a-SiO2 with a surface OH coverage of 4.1 per nm², reaction O-H* + TiI4 → O-TiI3* + HI, lateral cell area 1.45 nm², under 10 Pa of gas | transition-state theory on rev-vdW-DF2//r2SCAN+rVV10 (remark: not checked against measurements; one patch of a glass that a learned potential made; the slab has a lower form) | k_B T² d ln k_des/dT for the gaseous product at 250 °C 0.13 eV | log10 k_des (k_des in s⁻¹) for the gaseous product at 250 °C 13.0